Simulation summary

| crystal | symmetry | system | theory | remark | result |
|---|---|---|---|---|---|
| hydroxylated monoclinic HfO2 (-111) facet with 2.3 terminal OH and 2.3 μ-OH groups per nm² | - | C atom (in C16H41HfN4; bonded to 2 H, N and C; C-N 1.47 Å, C-C 1.52 Å; one of 5 alike) of reacted Hf(NEt2)4 (turned into C16H41HfN4 (with H from the slab, on O)), θ = 0.57 nm⁻² | r2SCAN+rVV10 | other products may be lower | internuclear distance of the carbon-hydrogen bond 1.10 angstrom; z coordinate relative to the highest non-hydrogen atom of the slab without adsorbate 4.0 angstrom |
| bixbyite indium(III) oxide | Ia-3, no. 206 | Zn-N pair (Zn_In–N_O), charge +3, spin 1/2, on the In site with 6 O at a mean 2.19 Å, about C1 symmetry, nucleus: N with 2 O at 1.33 Å and 1 Zn at 1.93 Å, part of the defect and with the most spin | PBEsol on HSE06 geometries | - | ¹⁴N Fermi contact hyperfine constant 25.3 MHz; ¹⁴N dipolar HFCC A_dip (A∥ = A_iso + 2A_dip) 31.5 MHz; quadrupolar coupling constant C_Q for nitrogen-14 4.67 MHz; Voronoi spin population of the atom 0.520 electrons |
| diamond cubic silicon | - | Te-In pair (Te_Si–In_Si), net magnetization 0 μB (q = +1), 1 μB (q = 0) | HISS | depends on the cell's size; this method missed its lab check | (1+/0) charge transition level above the VBM 1.35 eV; (1+/0) charge transition level below the CBM 0.07 eV |
| sphalerite-type Zn0.67Mg0.33O with Sr occupying 16.7% of the cation sublattice | - | zero pressure, one Zn24Mg16Sr8O48 SQS | r2SCAN+rVV10 | - | mean Bader net atomic charge on zinc 1.25 e; mean Bader net atomic charge on magnesium 1.73 e; mean Bader net atomic charge on strontium 1.53 e; mean Bader net atomic charge on oxygen -1.46 e |